Computed values

## missing O atom near the interface of a SiO₂ film on Si(001), 1.3 Å into the amorphous SiO2 from interface 1, total charge 0, reaction: Si-Si + HF → Si-F + H-Si
RPBE results
remark: one path at one site in one model; not checked against measurements
forward activation energy: 1.42 eV
activation energy for the reverse reaction, E_a,r: 2.79 eV
reaction energy: -1.37 eV

## a Si dangling bond (backed by three O) near the interface of SiO2 on Si0.75Ge0.25(110) strained to Si, 4.3 Å into the amorphous SiO2 from interface 2, total charge 0, reaction: Si-H → bare Si + H on a nearby anion
r2SCAN results
remark: one path at one site in one model; the same calculation in HSE06 missed its lab check
forward activation energy: 3.75 eV

## a Ge dangling bond (backed by two O and one Ge) near the interface of GeO2 on Ge(001) (model 2), 1.1 Å into the amorphous GeO2 from interface 1, total charge 0, reaction: Ge-H + H2O → Ge-OH + H2
RPBE results
remark: one path at one site in one model; an end point may not be fully relaxed; not checked against measurements
forward activation energy: 1.64 eV
activation energy for the reverse reaction, E_a,r: 1.25 eV
reaction energy: 0.39 eV

## vacant N site near the boundary between SiO₂ and GaN(11̄00), 6.2 Å into the GaN from interface 1, total charge +1, reaction: the N vacancy + H2 → 2 H on its cations
HISS results
remark: one path at one site in one model; the start is hardly a minimum; not checked against measurements
forward activation energy: 0.04 eV
reaction energy: -2.11 eV

## O vacancy in the near-interface region of SiO₂ on polar-face 4H-SiC, 3.1 Å into the amorphous SiO2 from interface 1, the Si face, (0001), of 4H-SiC against SiO2, total charge 0, reaction: Si-Si + NH3 → Si-NH2 + H-Si
r²SCAN+rVV10 results
remark: one path at one site in one model; the bonds that change differ from those named; an end point may not be fully relaxed; the reactants have a lower arrangement; not checked against measurements
forward activation energy: 1.09 eV

## oxygen vacancy near the a-HfO₂/a-SiO₂ interface, 1.3 Å into the amorphous HfO2 from interface 2, total charge 0, reaction: the O vacancy + H2 → 2 H on its cations
r²SCAN+rVV10 results
remark: one path at one site in one model; not checked against measurements
forward activation energy: 0.09 eV
activation energy for the reverse reaction, E_a,r: 2.28 eV
reaction energy: -2.19 eV

## Si dangling bond with two Si and one O back bonds near the Si(001)/HfO₂ interface, 0.4 Å into the Si from interface 1, the upper (001) face of Si against HfO2, total charge 0, reaction: Si-F + H2O → Si-OH + HF
RPBE results
remark: one path at one site in one model; an end point may not be fully relaxed; more than one step, with one saddle converged; not checked against measurements
forward activation energy: 0.57 eV
activation energy for the reverse reaction, E_a,r: 0.06 eV